With r2SCAN meta-GGA, we obtain for Cu8GeS6 (Pna21) a magnetization M of 0.00 Bohr magnetons per atom. Calculations on CuPt-ordered AlGaAs2 with r2SCAN+rVV10 yield a magnetization M of 0.00 Bohr magnetons per atom. With r2SCAN meta-GGA, we obtain for Ag2PtY3 (P-3m1) a magnetization M of 0.00 Bohr magnetons per atom. With r2SCAN meta-GGA, we obtain for SnZnSbAs (Cc) a magnetization M of 0.00 Bohr magnetons per atom. Calculations on AgPN2 (I-42d) with HSE06 hybrid DFT yield a magnetization M of 0.00 Bohr magnetons per atom. With r2SCAN+rVV10, we obtain for Cu3Ta7O19 (P63/m) a magnetization M of 0.00 Bohr magnetons per atom. With r2SCAN meta-GGA, we obtain for wurtzite AlP (P63mc) a magnetization M of 0.00 Bohr magnetons per atom. Calculations on θ-Al2Cu (I4/mcm) with r2SCAN meta-GGA yield a magnetization M of 0.00 Bohr magnetons per atom. Calculations on δ-HfN with DFT (PBEsol) yield a magnetization M of 0.00 Bohr magnetons per atom. Calculations on FeSc2C2 (C2/m) with r2SCAN meta-GGA yield a magnetization M of 0.00 Bohr magnetons per atom. Calculations on Hf3Sr2O8 (C2/m) with PBE0 yield a magnetization M of 0.00 Bohr magnetons per atom. With rev-vdW-DF2, we obtain for AlScCO (P63mc) a magnetization M of 0.00 Bohr magnetons per atom.